| crystal | symmetry | method | surface energy γ [J/m2] |
|---|---|---|---|
| orthorhombic Hf2Si (001) | No. 70 | r²SCAN | 2.58 |